Computed values

r2SCAN+rVV10 run on Ni7Ge (Fm-3m) finished: magnetic moment per atom = 0.5 μB/atom